{"compound": "Cu5Si (pentacopper silicide)", "space_group": "#12", "system": "pair: Cu Si", "method": "PET-MAD, in a cluster expansion on structures that the potential relaxed and DFT didn't", "cluster-expansion ordering energy based on a machine-learned interatomic potential [meV atom⁻¹]": 22}
{"compound": "GdTiNbO6 (gadolinium titanium niobate)", "space_group": "#14", "system": "pair: Nb Ti", "method": "PET-OMATPES, in a cluster expansion on structures that the potential relaxed and DFT didn't", "cluster-expansion ordering energy based on a machine-learned interatomic potential [meV atom⁻¹]": 7}